Compound; Case; Method; Remark; Vibrational frequency in the harmonic approximation [cm⁻¹]
(101)-oriented alpha-cristobalite SiO₂ with 4.9 Q3 Si-OH surface sites per nm²; band of the Si-O stretch of OH bonded to Hf and Si (one mode per cell) at the reacting site after the step O-Hf(OMe)3* + H2O → O-Hf(OH)(OMe)2* + MeOH (earlier: Hf(OMe)4 monomer binds at O-H and loses OMe as MeOH), lateral cell size 1.6 nm²; DFT-PBEsol; "such values missed their lab check in r2SCAN+rVV10; the product may have lower forms"; 832